We ran r2SCAN on BaAgO₂(101) [P4/mmm, tetragonal] and found that its work function is 4.3 eV.

When chekhovichite (Bi₂Te₃O₈(TeO₃)) is calculated with r2SCAN+rVV10, the magnetic moment is 0.0 μB per atom.

We ran r2SCAN on InZr₂Te₄ [C2/m, monoclinic] and found that its volume is 34 Å³ per atom.

When the (010) surface of W2Si [Fddd] is calculated with r2SCAN+rVV10, the work function is 4.3 eV.

When FeHfI6 [P-31c] is calculated with r2SCAN+rVV10, the density is 5.67 g/cm³, the energy above competing phases is 7 meV/atom and the cohesive energy is 3.30 eV/atom.

When Y6MoO12 [R-3] is calculated with HSE06, the computed least direct gap is 3.91 eV, the density is 5.36 g/cm³ and the energy above competing phases is 5 meV/atom.

When Sc₂RhB₆ [Pbam, orthorhombic] is calculated with r2SCAN, with independent particles, the film's extinction coefficient k at 365 nm is 2.42 and the film's refractive index n at 365 nm is 2.70.

When ordered Zr₀.₅Ti₀.₅N [R-3m, rhombohedral] is calculated with PBEsol, the logarithmic mean energy of the phonons that couple is 32.8 meV, the London penetration depth without defects is 34 nm, the coherence length without defects is 74 nm, the spread of the superconducting gap over the Fermi surface is 39 % and the product of λ and the phonons' mean square energy is 1144 meV².

When TaNb₂B₂ [P4/mbm, tetragonal] is calculated with r2SCAN, the formation energy is -0.7 eV per atom.

When Sn₅Te₆ [R-3m, rhombohedral] is calculated with HSE06, the density is 6.34 g/cm³ and the energy above competing phases is 12 meV/atom.

We ran r2SCAN+U on SrMgFe(PO₄)₂ [P-1, triclinic] (remark: without scattering by spins) and found that its lattice thermal conductivity along a at 300 K by the Boltzmann equation in r2SCAN+U is 1.46 W/(m K), its lattice thermal conductivity along b at 300 K by the Boltzmann equation in r2SCAN+U is 1.37 W/(m K), its lattice thermal conductivity along c at 300 K by the Boltzmann equation in r2SCAN+U is 1.14 W/(m K), its lattice thermal conductivity in its best direction at 300 K by the Boltzmann equation in r2SCAN+U is 1.57 W/(m K) and its mean lattice thermal conductivity with one isotope of each element at 300 K by the Boltzmann equation in r2SCAN+U is 1.33 W/(m K).

We ran r2SCAN+rVV10 on Li6CuIn12 [R-3] and found that its shear modulus is 10 GPa and its Young's modulus is 29 GPa.

When LaSc₃Se₆ [P2₁/m, monoclinic] is calculated with AMSET without the carriers' screening of phonons (r2SCAN's bands fitted to HSE06's, with spin-orbit coupling), the mobility of electrons at 600 K by AMSET is 11 cm²/(V s), the peak power factor with electrons at 600 K by AMSET is 3.7 μW/(cm K²), the Seebeck coefficient with 10¹⁹ electrons per cm³ at 600 K by AMSET is -338 μV/K, the peak figure of merit with electrons at 600 K for an assumed lattice is 0.19, the mobility of electrons at 600 K by AMSET along the second-best axis is 8 cm²/(V s) and the rate at which polar phonons scatter electrons in the pure crystal at 600 K is 211.8 per ps.

We ran PBEsol+DMFT at 600 K with no U on the anions, paramagnetic, at long wavelengths on Ba₂Mn₂O₅ [Ama2, orthorhombic] (double counting: following, bands: pbesol, kelvin: 600, wavelength: 633) and found that its long-wave refractive index by DMFT is 2.44.

We ran LDA, of the electrons alone, at long wavelengths on pyrochlore La₂Hf₂O₇ and found that its refractive index is 2.173 and its birefringence is 0.000.

We ran r2SCAN on Ba₃Sr₃Sb₂N₂ [P6₃/mmc, hexagonal] and found that its shear modulus is 31 GPa and its Young's modulus is 74 GPa.